Computed values

Q: What does GGA-PBEsol give for Ag2Ga2STe3 (C2)?
A: The incompressibility is 53 GPa.

Q: What does PET-OMat-S (machine-learned potential) give for AuCoIr10 (#12)?
A: The incompressibility is 288 GPa.

Task: estimate the GGA-PBEsol result for Al3Nb2Ni (#194).
Answer: incompressibility 168 GPa

Task: estimate the GGA-PBEsol result for Au5Ca4In (#123).
Answer: incompressibility 62 GPa

Task: estimate the PET-OMat-S (machine-learned potential) result for BaCuGa3 (#107).
Answer: incompressibility 50 GPa

Q: What does PET-OMat-S (machine-learned potential) give for Sc2AsSb (P4/mmm)?
A: The incompressibility is 72 GPa.

Q: What does r²SCAN give for A15 PdV3 (#223)?
A: The incompressibility is 212 GPa.

Q: What does EAM (force field) give for AgPtZr4 (#123)?
A: The incompressibility is 119 GPa.

Q: What does PET-OMat-S (machine-learned potential) give for MoNi2Si3 (R3m)?
A: The incompressibility is 162 GPa.

Q: What does MACE-MPA-0 (machine-learned potential) give for Fe2PbRh8Sn3Zn2 (#139)?
A: The incompressibility is 169 GPa.

Task: estimate the SevenNet-0 (machine-learned potential) result for CoCuIn3 (#156).
Answer: incompressibility 93 GPa

Task: estimate the MEAM (force field) result for Al5Ni2Ti (#139) (remark: doubtful: it relaxed to a cell whose proportions differ from the given one's by over 8%).
Answer: incompressibility 137 GPa

Task: estimate the MACE-MPA-0 (machine-learned potential) result for ordered In0.2Ga0.8Sb (#82).
Answer: incompressibility 47 GPa

Task: estimate the MACE-MPA-0 (machine-learned potential) result for Ba2INaO6 (#225).
Answer: incompressibility 71 GPa

Q: What does PET-OMat-S (machine-learned potential) give for Ga4LaNiRh2 (#166)?
A: The incompressibility is 106 GPa.

Q: What does r²SCAN give for LaNi4Pt (#65)?
A: The incompressibility is 157 GPa.

Q: What does MACE-MPA-0 (machine-learned potential) give for GeIrTi (#187)?
A: The incompressibility is 200 GPa.

Task: estimate the GGA-PBEsol result for BrCClN2Pb2 (#8).
Answer: incompressibility 36 GPa

Task: estimate the PET-OMat-S (machine-learned potential) result for BaCa3Cd8Sr4 (#160).
Answer: incompressibility 19 GPa

Q: What does GGA-PBEsol give for MnAlSi (P4/nmm)?
A: The incompressibility is 151 GPa.

Task: estimate the EAM (force field) result for AlNi5Pt6 (#12).
Answer: incompressibility 205 GPa

Task: estimate the GGA-PBEsol result for ordered Hf0.5Ti1.5Cu (#99).
Answer: incompressibility 135 GPa

Task: estimate the SevenNet-0 (machine-learned potential) result for Nb4MoGe3 (I4/mcm).
Answer: incompressibility 176 GPa

Task: estimate the r²SCAN result for GeSi2 (#96).
Answer: incompressibility 80 GPa